Compound & Method & Segregation energy with respect to a bulk site [eV] & Shift in the Schottky barrier for electrons [eV] \\
\hline
B for Si in plane 3 (site 3, with 4 Si as neighbours) at a contact of amorphous Ti0.50Si0.50 on Si, sample 7 & HSE06+SOC & -0.5 & 0.479 \\